Computed values

r2SCAN+rVV10 with HSE06 band edges run on Ba2ZrO4 (001) deposited on CdSnP2 (100) finished: valence band offset (film relative to the substrate) = -2.73 eV, conduction band offset (film relative to the substrate) = 0.686 eV
r2SCAN+rVV10 with HSE06 band edges run on WS2 (0001) deposited on Cu3TaS4 (110) finished: valence band offset (film relative to the substrate) = -0.228 eV, conduction band offset (film relative to the substrate) = -1.57 eV
r2SCAN+rVV10 with HSE06 band edges run on ZnAl2S4 (111) deposited on hexagonal MoTe2 (0001) finished: valence band offset (film relative to the substrate) = -0.169 eV, conduction band offset (film relative to the substrate) = 2.04 eV
r2SCAN+rVV10 with HSE06 band edges run on F-43m BAs(110) on P-4m2 AlInAs2(112) [zincblende (110)] finished: valence band offset (film relative to the substrate) = 0.583 eV, conduction band offset (film relative to the substrate) = 0.939 eV
r2SCAN+rVV10 with HSE06 band edges run on Y2GeO5 (10-1) deposited on hexagonal MoTe2 (0001) finished: valence band offset (film relative to the substrate) = -2.77 eV, conduction band offset (film relative to the substrate) = 1.88 eV
r2SCAN+rVV10 with HSE06 band edges run on TiO2 (100) [P42/mnm] deposited on tetragonal GeO2 (100) finished: valence band offset (film relative to the substrate) = 0.219 eV, conduction band offset (film relative to the substrate) = -0.156 eV
r2SCAN+rVV10 with HSE06 band edges run on ZrOS (110) deposited on CuInSe2 (110) finished: valence band offset (film relative to the substrate) = -1.71 eV, conduction band offset (film relative to the substrate) = 1.03 eV
r2SCAN+rVV10 with HSE06 band edges run on Pnna BiNbO4(010) on F-43m GaP(110) finished: valence band offset (film relative to the substrate) = -1.37 eV, conduction band offset (film relative to the substrate) = 0.559 eV
r2SCAN+rVV10 with HSE06 band edges run on SrGeO3 (11-1) deposited on MoO3 (100) finished: valence band offset (film relative to the substrate) = 1.44 eV, conduction band offset (film relative to the substrate) = 3.51 eV
r2SCAN+rVV10 with HSE06 band edges run on Cu2HgSiSe4 (010) deposited on YF3 (101) finished: valence band offset (film relative to the substrate) = 5.25 eV, conduction band offset (film relative to the substrate) = -4.03 eV
r2SCAN+rVV10 with HSE06 band edges run on BaGeF6 (11-20) deposited on BaSnF6 (11-20) finished: valence band offset (film relative to the substrate) = 0.616 eV, conduction band offset (film relative to the substrate) = 1.42 eV
r2SCAN+rVV10 with HSE06 band edges run on MgWO4 (010) deposited on BaTiF6 (01-12), lattice match 2 finished: valence band offset (film relative to the substrate) = 2.22 eV, conduction band offset (film relative to the substrate) = 0.400 eV